DFT results

Crystal, Space group, Case, Method, Remark, Result
As₃Ga₄In₂Sb₃, No. 157, "aluminum on the indium site, 1 in 6", HISS, -, theoretical widest band gap in the vicinity of the Fermi level 0.699 eV; theoretical energy of the lowest unoccupied state relative to the highest occupied state 0.699 eV
BaCd₂Cs₂Se₄, No. 12, "chlorine on the selenium site (3-fold site), 1 in 12", DSH, doubtful, theoretical widest band gap in the vicinity of the Fermi level 1.211 eV
RbTl2InBr4, P2/m, "Hg substituting for Tl (site 1 of 2), 1 in 8", HSE06, "doubtful: a missing or small moment may come from starting with too little spin, or none", theoretical widest band gap in the vicinity of the Fermi level 1.609 eV; theoretical energy of the lowest unoccupied state relative to the highest occupied state 0.000 eV
GeSn₄Te₅, No. 79, -, LAK, -, theoretical widest band gap in the vicinity of the Fermi level 0.553 eV; theoretical energy of the lowest unoccupied state relative to the highest occupied state 0.553 eV